Calculated properties

hydroxylated monoclinic HfO2(-111), with 2.3 terminal OH and 2.3 bridging OH per nm², N atom (in C6H18HfN3; bonded to 2 C and Hf, and to Hf of the surface; one of 2 alike) of reacted Hf(NMe2)4 (split into C6H18HfN3 (on Hf and O) and C2H7N (with H from the slab, with no bond to the surface)), coverage 0.76 per nm² by HSE06 ΔSCF on r²SCAN+rVV10 geometries (remark: its lab check passed, but had no case like this; other products may be lower) -> N 1s binding energy (referenced to the vacuum level of the adsorbate-free surface, calibrated to one measured line) 403.16 eV